Simulation summary

At the r²SCAN level, the (010) surface plane of Fe-Co-Pd-Ni compound Fe3CoPdNi (Cm, #8) (3.6 Å film) (remark: doubtful: it includes the strain energy of another functional's geometry) shows a γ_surf of 2.2 J/m².
According to GGA-PBE, the (100) surface of Ni2InSb (Pmn21) (7.6 Å film) (remark: doubtful: it includes the strain energy of another functional's geometry) has a γ_surf of 0.9 J/m².
At the r²SCAN level, the (111) surface plane of L12-ordered CuAu3 (6.9 Å film) shows a γ_surf of 1.0 J/m².
According to GGA-PBEsol, the (111) surface plane of Co (Fd-3m, #227) (5.6 Å film) has a γ_surf of 2.8 J/m². As measured, Co (Fm-3m) has a mean surface energy of 1.95 J/m² (solid-vapour, near melting point).
According to MACE-MPA-0 (machine-learned potential), the (11-20) surface plane of Ti2CO (R-3m, #166) (6.0 Å film) has a γ_surf of 2.7 J/m².
According to r²SCAN, the (010) surface plane of ZrHfSi2 (zirconium hafnium silicide) (P21/m, #11) (3.8 Å film) (remark: doubtful: it includes the strain energy of another functional's geometry) has a γ_surf of 2.0 J/m².
According to MACE-MPA-0 (machine-learned potential), the (100) surface of SnSb (I-4m2) (5.9 Å film) has a γ_surf of 0.2 J/m².
According to GGA-PBE, the (100) surface plane of Zn2SeS (Pmn21, #31) (3.9 Å film) (remark: doubtful: it includes the strain energy of another functional's geometry) has a γ_surf of 0.3 J/m².
At the GGA-PBEsol level, the (100) surface plane of TaNbN2 (tantalum niobium nitride) (Imm2, #44) (7.3 Å film) shows a γ_surf of 3.3 J/m².
At the SevenNet-l3i5 (machine-learned potential) level, the (100) surface of MnP-type PtGe (Pnma) (11.5 Å film) shows a γ_surf of 1.1 J/m².
According to MEAM (force field), the (111) surface plane of Rh (10.9 Å film) has a γ_surf of 2.6 J/m².
According to PW91, the (100) surface of GePb2 (I-4m2) (4.7 Å film) (remark: doubtful: it includes the strain energy of another functional's geometry) has a γ_surf of 0.2 J/m².